DFT results

Crystal  Case  Functional  Remark  Result
clean TiN(100) slab  surface Ti atom (bonded to 5 N, and to Cl of the adsorbate; 0.1 Å above the adsorbate-free surface's top heavy atom) beside reacted ClF3 (split into Cl (on Ti) and 3 × F (on Ti)), adsorption density 0.86 nm⁻²  RPBE ΔSCF on r²SCAN+rVV10 geometries  its lab check passed, but had no case like this; its calibration, in a metal, may not carry over; other products may be lower  Ti 2p3/2 core-level binding energy relative to E_F (calibrated against one experimental peak) 455.33 eV
bare C54-TiSi2(001)  surface Ti atom (bonded to 8 Si, and to F of the adsorbate; 0.1 Å above the adsorbate-free surface's top heavy atom) beside reacted WF6 (split into F4W (on Si and Ti), F (on Si and Ti) and F (on Ti)), coverage 0.64 per nm²  PBEsol ΔSCF on r²SCAN+rVV10 geometries  its lab check passed, but had no case like this; the thin slab distorts; the surface is metastable, as it has a lower form; its calibration, in a metal, may not carry over; other products may be lower  Ti 2p3/2 core-level binding energy relative to E_F (calibrated against one experimental peak) 454.11 eV
hydroxylated MgO(111), with 13.1 bridging OH per nm²  Ti atom (bonded to 4 Cl, and to O of the surface) of intact adsorbed TiCl4, coverage 1.09 per nm²  HSE06 ΔSCF on r²SCAN+rVV10 geometries  its lab check passed, but had no case like this; its calibration, in a metal, may not carry over; a bond of the surface opens; less sure, as electrons probably drifted into a level that the hole pulls down; less sure for a transition metal in a compound  E_B(Ti 2p3/2) (adsorbate-free surface E_vac = 0, calibrated to one experimental line) 460.42 eV
TiN(111)/monoclinic HfO2(001)/TiN(111) capacitor  Ti atom (bonded to 6 N at 2.09 to 2.19 Å; 2.3 Å into the electrode from the electrode's outer plane) in a stack  PBEsol ΔSCF on r²SCAN geometries  atoms' shifts narrowly missed their lab check; one small model of the interface  Ti 2p3/2 core-level binding energy referenced to E_F and calibrated against one experimental peak 455.62 eV; Ti 2p binding energy shift relative to the average peak position in the electrode interior -0.02 eV; Ti 2p BE shift due to initial-state effects, relative to the average BE inside the electrode -0.02 eV; final-state (screening) contribution to the Ti 2p binding-energy shift, referenced to the electrode-interior average 0.00 eV
TiN(001)/a-Ta2O5/TiN(001) stack with 5.2 extra O atoms per nm²  Ti atom (bonded to 1 O at 1.80 Å and 5 N at 2.13 to 2.35 Å; in the electrode's outer plane) in a stack  r²SCAN ΔSCF  atoms' shifts narrowly missed their lab check; one small model of the interface  Ti 2p3/2 core-level binding energy referenced to E_F and calibrated against one experimental peak 456.09 eV; Ti 2p binding energy shift relative to the average peak position in the electrode interior 1.04 eV
Ru(0001), with a quarter layer of O in hcp hollows (2×2)  Ti atom (bonded to 4 Cl, and to O and Ru of the surface) of intact adsorbed TiCl4, coverage 0.99 per nm²  PBEsol ΔSCF on r²SCAN+rVV10 geometries  its lab check passed, but had no case like this; partly dissociated, with a bond stretched by over 18%; its calibration, in a metal, may not carry over; at best metastable, as a reacted form is lower; a bond of the surface opens; less sure for a transition metal in a compound  Ti 2p3/2 core-level binding energy relative to E_F (calibrated against one experimental peak) 455.28 eV
gaseous bis(cyclopentadienyl)dimethyltitanium (TiCp2Me2)  Ti atom (bonded to 12 C), free molecule  r²SCAN ΔSCF on r²SCAN+rVV10 geometries  its calibration, in a metal, may not carry over; less sure for a transition metal in a compound  titanium 2p3/2 ionisation energy referred to the vacuum level and calibrated against one measured line 461.07 eV
α-cristobalite SiO2 (101) with silanol number α_OH = 4.9 nm⁻² (single silanols)  Ti atom (bonded to 4 O, and to O of the surface) of intact adsorbed Ti(OEt)4, adsorption density 0.61 nm⁻²  PBEsol ΔSCF on r²SCAN+rVV10 geometries  its lab check passed, but had no case like this; its calibration, in a metal, may not carry over; less sure for a transition metal in a compound  E_B(Ti 2p3/2) (adsorbate-free surface E_vac = 0, calibrated to one experimental line) 462.24 eV
monoclinic ZrO2(010) sandwiched between TiN(001) electrodes with an excess of 5.5 O atoms/nm²  Ti atom (bonded to 1 O at 1.98 Å and 5 N at 2.09 to 2.14 Å; 2.2 Å from the defect's centre; in the electrode's outer plane) at an O vacancy (2.0 Å into the monoclinic ZrO2(010) from the electrode's outer plane) in a stack  PBEsol ΔSCF on r²SCAN geometries  atoms' shifts narrowly missed their lab check; one small model of the interface; includes a wider rearrangement of the stack; atoms move off their sites; the defect has rebonded away from its first site  Ti 2p3/2 core-level binding energy referenced to E_F and calibrated against one experimental peak 456.20 eV; ΔBE of Ti 2p (reference: mean line inside the electrode, defect absent) 0.71 eV; Ti 2p core-level shift in the initial-state approximation, relative to the average for atoms inside the electrode in the absence of the defect 0.65 eV; screening contribution to the Ti 2p binding-energy shift, referenced to the average inside the electrode of the defect-free stack 0.06 eV
TiO2(110) (rutile, clean surface)  surface Ti atom (bonded to 5 O, and to Cl of the adsorbate; 1.4 Å below the adsorbate-free surface's top heavy atom; one of 2 alike) beside the adsorbed product of the step MoO2Cl2 → MoO2Cl* + Cl*, adsorption density 0.87 nm⁻²  PBEsol ΔSCF on r²SCAN+rVV10 geometries  its lab check passed, but had no case like this; its calibration, in a metal, may not carry over; the product may have lower forms; less sure, as electrons probably drifted into a level that the hole pulls down; less sure for a transition metal in a compound  E_B(Ti 2p3/2) (adsorbate-free surface E_vac = 0, calibrated to one experimental line) 463.37 eV
bare Si(100), with buckled dimers (p(2×2))  Ti atom (bonded to 4 O, and to 2 Si of the surface) of intact adsorbed Ti(OMe)4, coverage 0.85 per nm²  r²SCAN ΔSCF on r²SCAN+rVV10 geometries  its lab check passed, but had no case like this; its calibration, in a metal, may not carry over; less sure, as electrons probably drifted into a level that the hole pulls down; less sure for a transition metal in a compound  E_B(Ti 2p3/2) (adsorbate-free surface E_vac = 0, calibrated to one experimental line) 461.85 eV
a-HfO2/a-SiO2 stack  added Ti atom (bonded to 5 O at 2.02 to 2.32 Å and 1 Si at 2.67 Å; at the interface) at Ti on Hf's site (charge -3; spin moment 1 μB; at the interface) in a stack  HSE06 ΔSCF  atoms' shifts narrowly missed their lab check; one small model of the interface; the mean of any spin-split line; includes a wider rearrangement of the stack; atoms move off their sites  Ti 2p3/2 core-level binding energy referenced to the a-HfO2 VBM (calibrated against one experimental line) 452.76 eV
hydroxylated α-Al2O3(0001) (15.3 bridging OH/nm²)  Ti atom (in Cl2Ti; bonded to 2 Cl, and to 3 O of the surface) of the adsorbed product of the step O-H* + O-TiCl3* → (O)2TiCl2* + HCl (earlier: TiCl4 binds at O-H and loses Cl as HCl), adsorption density 0.73 nm⁻²  r²SCAN ΔSCF on r²SCAN+rVV10 geometries  its lab check passed, but had no case like this; its calibration, in a metal, may not carry over; the product may have lower forms; less sure, as electrons probably drifted into a level that the hole pulls down; less sure for a transition metal in a compound  E_B(Ti 2p3/2) (adsorbate-free surface E_vac = 0, calibrated to one experimental line) 461.51 eV
TiN(001)/a-Al2O3/TiN(001) stack with 5.2 extra O atoms per nm²  Ti atom (bonded to 6 O at 1.89 to 2.21 Å and 1 N at 2.16 Å; bonded to the added O; 2.0 Å into the amorphous Al2O3 from the electrode's outer plane) at interstitial O (2.1 Å into the amorphous Al2O3 from the electrode's outer plane) in a stack  PBEsol ΔSCF on r²SCAN geometries  atoms' shifts narrowly missed their lab check; one small model of the interface; the stack has a lower, rebuilt form; includes a wider rearrangement of the stack; atoms move off their sites; a final state screened by an electron from the metal, up to 1 eV under the poorly screened one  Ti 2p3/2 core-level binding energy referenced to E_F and calibrated against one experimental peak 456.89 eV; ΔBE of Ti 2p (reference: mean line inside the electrode, defect absent) 1.41 eV; Ti 2p core-level shift in the initial-state approximation, relative to the average for atoms inside the electrode in the absence of the defect 1.45 eV; screening contribution to the Ti 2p binding-energy shift, referenced to the average inside the electrode of the defect-free stack -0.04 eV
amorphous HfO2 and amorphous SiO2 between TiN(001) electrodes with 1.7 more O per nm²  Ti atom (bonded to 5 N at 2.02 to 2.16 Å and 1 F at 2.23 Å; bonded to the added F; in the electrode's outer plane against the amorphous SiO2) at F on O's site (2.1 Å into the amorphous SiO2 from the electrode's outer plane) in a stack  PBEsol ΔSCF on r²SCAN geometries  atoms' shifts narrowly missed their lab check; one small model of the interface  Ti 2p3/2 core-level binding energy referenced to E_F and calibrated against one experimental peak 455.78 eV; ΔBE of Ti 2p (reference: mean line inside the electrode, defect absent) 0.21 eV; Ti 2p core-level shift in the initial-state approximation, relative to the average for atoms inside the electrode in the absence of the defect 0.28 eV; screening contribution to the Ti 2p binding-energy shift, referenced to the average inside the electrode of the defect-free stack -0.07 eV
amorphous SiO2 between TiN(001) electrodes with 1.7 more O per nm²  Ti atom (bonded to 5 N at 2.02 to 2.15 Å and 1 O at 2.49 Å; in the electrode's outer plane) in a stack  r²SCAN ΔSCF  atoms' shifts narrowly missed their lab check; one small model of the interface  Ti 2p3/2 core-level binding energy referenced to E_F and calibrated against one experimental peak 455.40 eV; Ti 2p binding energy shift relative to the average peak position in the electrode interior 0.31 eV